DFT results

Within r2SCAN+rVV10, the reaction Ru(tmm)(CO)3 → Ru(tmm)(CO)2* + CO (Ru(tmm)(CO)3 = tricarbonyl(trimethylenemethane)ruthenium) at a full inhibitor layer of tris(dimethylamino)(methyl)silane (bound by SiMe(NMe2)3 + H* → SiC5H15N2* + C2H7N; 1.4 per nm²) on OH-terminated amorphous SiO₂ (4.1 OH nm⁻²) (lateral cell area: 1.45 nm²) (remark: not checked against measurements; one patch of a glass that a learned potential made; the slab has a lower form) is found to have an apparent activation energy relative to the separated reactants of 1.27 eV, an activation barrier from the adsorbed state of 1.91 eV, an E_TS(inhibited) − E_TS(uninhibited), each at its best site of 0.24 eV, an energy change of reaction from isolated reactants to adsorbed products of 1.17 eV and a reaction energy from the separated reactants to the separated products of 0.98 eV.